We ran r2SCAN on PrZn3MnN4 (C2/m) and found that its crystallographic density Dx is 6.66 g/cc, its decomposition energy (negative if stable) is 28 meV/atom and its DOS at EF is 0.08 per eV per atom.
When Mn2Ga2Sn3Si2 (I4/mmm) is calculated with PBEsol, the crystallographic density Dx is 6.86 g/cc, the decomposition energy (negative if stable) is 75 meV/atom and the DOS at EF is 0.56 per eV per atom.
When double perovskite Ca2ScNbO6 is calculated with r2SCAN, the crystallographic density Dx is 4.28 g/cc, the decomposition energy (negative if stable) is -25 meV/atom and the cohesive energy per atom is 6.59 eV per atom.
We ran r2SCAN on Na2ZnSnO4 (I-42m) and found that its crystallographic density Dx is 4.26 g/cc, its decomposition energy (negative if stable) is 169 meV/atom and its cohesive energy per atom is 3.95 eV per atom.
We ran r2SCAN on CaAgBi2 (P4/nmm) (without spin polarization) and found that its crystallographic density Dx is 8.59 g/cc, its cohesive energy per atom is 2.81 eV per atom and its DOS at EF is 0.46 per eV per atom.
When RuSF2 (C2/m) is calculated with r²SCAN+rVV10, the crystallographic density Dx is 4.73 g/cc, the decomposition energy (negative if stable) is 41 meV/atom and the cohesive energy per atom is 4.34 eV per atom.
When YNiTiS5 (P3) is calculated with r²SCAN+rVV10, the crystallographic density Dx is 3.71 g/cc, the decomposition energy (negative if stable) is 73 meV/atom, the cohesive energy per atom is 5.10 eV per atom and the DOS at EF is 0.16 per eV per atom.
When CrHfNSe2 (P-1) is calculated with r²SCAN+rVV10, the crystallographic density Dx is 7.77 g/cc, the decomposition energy (negative if stable) is 27 meV/atom and the cohesive energy per atom is 5.49 eV per atom.
We ran r2SCAN on Sr3GaO2 (Pmmn) and found that its crystallographic density Dx is 4.68 g/cc, its decomposition energy (negative if stable) is 52 meV/atom, its cohesive energy per atom is 4.42 eV per atom and its DOS at EF is 0.19 per eV per atom.
When Fe8O9(OH)6 (C2/m) is calculated with r²SCAN+U+rVV10, the crystallographic density Dx is 4.34 g/cc and the decomposition energy (negative if stable) is 35 meV/atom.
When Mn2Pt (Cmmm) is calculated with r2SCAN, the crystallographic density Dx is 11.52 g/cc, the decomposition energy (negative if stable) is 16 meV/atom, the cohesive energy per atom is 4.61 eV per atom and the DOS at EF is 0.44 per eV per atom.
We ran r2SCAN on AlTi3N5 (Cmcm) and found that its crystallographic density Dx is 4.70 g/cc, its decomposition energy (negative if stable) is 135 meV/atom, its cohesive energy per atom is 6.18 eV per atom and its DOS at EF is 0.03 per eV per atom.
We ran r2SCAN on TiMn2 (I4/mmm) and found that its crystallographic density Dx is 5.98 g/cc, its decomposition energy (negative if stable) is 51 meV/atom, its cohesive energy per atom is 3.80 eV per atom and its DOS at EF is 0.91 per eV per atom.
When Cr3Fe3Si2B (P-62m) is calculated with r2SCAN, the crystallographic density Dx is 6.51 g/cc, the decomposition energy (negative if stable) is 104 meV/atom, the cohesive energy per atom is 4.60 eV per atom and the DOS at EF is 0.49 per eV per atom.
When KInSe2 (I4/mcm) is calculated with r²SCAN+rVV10, the crystallographic density Dx is 4.65 g/cc, the decomposition energy (negative if stable) is -85 meV/atom and the cohesive energy per atom is 3.35 eV per atom.
When MnSnVO6 (P2_1/c) is calculated with r²SCAN+U+rVV10, the crystallographic density Dx is 5.05 g/cc and the decomposition energy (negative if stable) is 66 meV/atom.